According to DFT (PBEsol), Pt₃ZrSi₄ in Pm (-1.5% biaxial strain in the (001) plane) has a volume of 15.8 Å³ per atom.
According to PBE+D3(BJ), BiCuCl₄ in C2/m has a volume of 25.3 Å³ per atom.